First-principles data

Calculations on a Zn atom (bonded to 4 O; 3.02 Å from the defect) at interstitial H (charge +1; as a hydroxyl; nearest metals Ga at 2.4 Å, In at 2.6 Å, In at 2.9 Å, Zn at 3.0 Å and Ga at 3.1 Å) in a-InGaZnO (In:Ga:Zn = 2:3:1) with r2SCAN (remark: not checked against measurements; a learned potential made the glass; includes a lasting rearrangement of the glass; without the cell's charged background, about 0.2 eV higher per unit of positive charge; with the core hole its sign may differ) yield an initial-state chemical shift of the Zn 1s binding energy from its mean in the defect-free film of -0.25 eV and a defect-induced initial-state shift in the Zn 1s binding energy of the same atom of -0.09 eV.

Calculations on defect complex of an oxygen vacancy and an added fluorine atom near the a-Al2O3/a-In3GaZn2O8 heterointerface (0.4 Å into the amorphous Al2O3 from interface 1) with HSE06 (remark: one site in one model) yield a spin-only total magnetic moment of the supercell, charge state +1 of 0.00 μ_B, a distance from the F atom to its nearest bonded neighbor, Al, in the +1 charge state of 1.737 Å and an IAO charge of the F atom, charge state +1 of -0.54 e.

Calculations on Cl_O in low-density a-InGaZnO4 (4.75 g/cm³) (at an O site originally bonded to Ga at 1.83 Å, Zn at 2.00 Å, In at 2.06 Å, Fermi level at the conduction band minimum, against ½Cl2 and ½O2) with DD-PBE0 (remark: a learned potential made the glass; not checked against measurements; one site in one model; the ion has left its site, so it's more like an interstitial near a neutral vacancy) yield an energy required to form the defect in charge state -1 of 1.72 eV.

Calculations on AsH3 on a (2×1)-O overlayer at threefold hollows on Mo(110), θ_O = 1/2 ML (coverage 0.89 per nm², intact) with rev-vdW-DF2 (remark: not checked against measurements; at best metastable, as a reacted form is lower in r2SCAN+rVV10) yield an adsorption energy, defined as E(adsorbate/surface) − E(surface) − E(free adsorbate) of -0.79 eV.

With r2SCAN-D4//rev-vdW-DF2, we obtain for gaseous BeCl2 in the saturated vapor over solid BeCl2 (chain structure, space group Ibam, 2 formula units per primitive cell) (remark: the same calculation in rev-vdW-DF2 missed its lab check on differences between like compounds; melting and decomposition are ignored) an amount fraction at the temperature at which the equilibrium vapour pressure is 1 Torr of 0.57.

With HSE06//r2SCAN+rVV10, we obtain for the removal of one surface atom as SnCl4(g) on initially bare rutile SnO2(110), after replacing 3.1 O per nm² by 2 Cl each (1.29 nm² cell) (remark: not checked against measurements; an upper bound; sensitive to the slab's thickness) an energy required for removal at the least strongly held site found, any ligands being taken from the surface of 3.36 eV.

Calculations on an O atom (bonded to 1 Ga and 2 Zn; 3.08 Å from the defect) at an O vacancy holding one H (charge +1; as H on metal; the missing O was bonded to 1 In, 1 Ga and 2 Zn; nearest metals In at 2.0 Å, Zn at 2.3 Å, Zn at 2.4 Å, Ga at 2.7 Å and Zn at 3.5 Å) in a-InGaZnO (In:Ga:Zn = 1:1:2) with r2SCAN (remark: not checked against measurements; a learned potential made the glass; includes a lasting rearrangement of the glass; without the cell's charged background, about 0.2 eV higher per unit of positive charge; with the core hole its sign may differ) yield an initial-state chemical shift of the O 1s binding energy from its mean in the defect-free film of 0.42 eV and a defect-induced initial-state shift in the O 1s binding energy of the same atom of 0.49 eV.

Calculations on the gas-phase ion-pair formation e⁻ + MeOH → OCH3⁺ (rearranged) + H⁻ + e⁻ (parent molecule: methanol) with B2GP-PLYP-D3(BJ)//ωB97X-D3(BJ) (remark: not checked against measurements) yield a thermochemical threshold Eth(0 K) of 10.99 eV.

Calculations on an anatase TiO2 supercell of 8 formula units with 1 Ti replaced by Y and 1 Li added interstitially (lowest arrangement found, stress-free, space group P1, the ideal anatase cell's axes a ≤ b, single domain at 0 K and fixed strain) with PBEsol (remark: the same calculation in r2SCAN+rVV10 missed its lab check; functionals give different space groups; seems to include a switch that may be irreversible; the cell is polar, so this may be a frozen ferroelectric's response) yield a differential permittivity along b averaged over fields from −1 to +1 MV/cm of 118, a polarization change ΔP along b under a field of 1 MV/cm applied in the stiffer sense of 6.59 μC/cm2, an ESD at 1 MV/cm along b (stiffer bias polarity) of 3.25 J/cm³, a field-induced polarization at 1 MV/cm along b in the softer sense of 14.14 μC/cm2 and a Wst (1 MV/cm, E ∥ b, softer sense) of 3.46 J/cm³.

Calculations on a nearest-neighbor Al_Ga–Ga_i pair in β-gallia (No. 12) (charge +1, at a 4-fold site of Ga, Cs symmetry, local vibrational mode: the only one) with r2SCAN (remark: its lab check passed, but had no case like this; the structure may be metastable in r2SCAN) yield an ω_harm of 894 cm^-1.

Calculations on an ordered monolayer of the sulfonic acid C18H38O3S (R-SO3H → RSO3* + H*, R = octadecyl, H* on a surface anion) on bare monoclinic HfO2(001) (2.53 molecules per nm², 2 per cell) with BEEF-vdW on rev-vdW-DF2 geometries (remark: this kind of calculation missed its lab check; such changes were mostly too negative; includes a rearrangement of the surface) yield a work function shift ΔΦ on coating (vacuum-level step, excluding band bending) of -1.21 eV.

Calculations on Re on Si's site in α-quartz SiO2 (P3221) (charge -1, spin 2, about C2 symmetry, nucleus: O with 2 Si at 1.60 to 1.62 Å, 4.04 Å from the atom with the most spin, mean of 2 alike) with HSE06 (remark: the ground state is unsure) yield a ¹⁷O A_iso of -0.86 MHz, a ¹⁷O anisotropic HFCC A_aniso (A∥ = A_iso + 2A_aniso) of -0.23 MHz, an electric quadrupole interaction constant eQV_zz/h of O-17 of -5.25 MHz, an EFG asymmetry parameter η of 0.35, an integrated spin magnetization in the atom's Voronoi volume of 0.003 electrons and a PAW-sphere p spin population of the atom of 0.002 electrons.

With rev-vdW-DF2//r2SCAN+rVV10, we obtain for the reaction HfCp(NMe2)3 → C11H22HfN3* + H* (by C-H scission; HfCp(NMe2)3 = (cyclopentadienyl)tris(dimethylamido)hafnium) at a full inhibitor layer of CF3COOH (bound by CF3COOH → C2O2F3* + ½ H2; 6.3 per nm²) on clean Ru(0001) (1.57 nm² cell) (remark: not checked against measurements; from a constrained structure, not a true saddle; the inhibitors move aside, over an unknown barrier) a saddle-point energy relative to the isolated reactants of 4.90 eV and a ΔETS, inhibited minus uninhibited surface, each at its best site of 7.23 eV.

With HSE06//r2SCAN+rVV10, we obtain for the reaction O(surface) + Br2(g) → 2 Br(surface) + 1/2 O2(g) on initially bare MgO(100), after replacing 5.7 O per nm² by 2 Br each (1.41 nm² cell) (remark: not checked against measurements; a rebuilt layer, which a real surface needn't reach) a mean ΔE_rxn from zero up to this coverage of 0.82 eV.

With ωB97M-V//ωB97X-D3(BJ), we obtain for gaseous SiH3OO (name: silylperoxyl radical) an O-centred 2p character of the orbital holding the additional electron in the structurally rearranged anion of 96 % and a r.m.s. radius of the captured electron's orbital in the anion after structural rearrangement of 1.2 Å.

Calculations on a Zn atom (neighbours O at 1.93, 1.95, 1.96 and 2.02 Å; nearest metal Ga at 2.93 Å; 2.79 Å from the defect) at an O vacancy (charge +1; the missing O was bonded to 1 Ga and 2 Zn; nearest metals Ga at 1.8 Å, Zn at 2.0 Å, Zn at 2.7 Å, Zn at 2.8 Å and Zn at 2.8 Å) in gallium zinc oxide (amorphous, 1 Ga per 5 Zn) with LAK on r2SCAN geometries (remark: not checked against measurements; a learned potential made the glass; the isotropic part lacks core polarization; this form is never the stable one in HSE06) yield a zinc-67 isotropic hyperfine constant of -10.9 MHz, a smallest-magnitude principal component of the zinc-67 hyperfine interaction of -10.1 MHz, an intermediate-magnitude ⁶⁷Zn A-tensor principal component of -11.1 MHz and a principal ⁶⁷Zn HFCC (largest in magnitude) of -11.4 MHz.